When sodium tetrathiovanadate (P-421c) is calculated with HSE06, the computed min. direct gap is 1.99 eV.
We ran r²SCAN on Na4FeO3 (Cc) and found that its computed min. direct gap is 1.63 eV.
When tetragonal lanthanum oxyfluoride is calculated with HSE06, the computed min. direct gap is 6.45 eV.
When Cu1 Hg1 I6 In1 (C2) is calculated with r²SCAN+rVV10, the computed min. direct gap is 1.64 eV.
We ran HSE06 on K2SiN2 (Ibam) and found that its computed min. direct gap is 3.35 eV, its D_calc is 2.67 g/cm³ and its decomposition energy (negative if stable) is 56 meV atom⁻¹.
We ran PBE on CeHf2O6 (P42/mnm) and found that its computed min. direct gap is 1.80 eV.
We ran HSE06 on Au1 Br1 Te1 (P21/c) and found that its computed min. direct gap is 1.56 eV.
When Ti3N3IBr2 (Pmmn) is calculated with HSE06, the computed min. direct gap is 1.38 eV.
When calcium nitride fluoride (I41/amd) is calculated with HSE06, the computed min. direct gap is 3.19 eV.
When Sc2VTe4 (Cm) is calculated with r²SCAN+rVV10, the computed min. direct gap is 0.60 eV.
We ran r²SCAN+rVV10 on Al1 Au1 Te2 (Ibam) and found that its computed min. direct gap is 1.08 eV.
We ran HSE06 on F5 Rb3 Zn1 (P4/mmm) and found that its computed min. direct gap is 7.50 eV.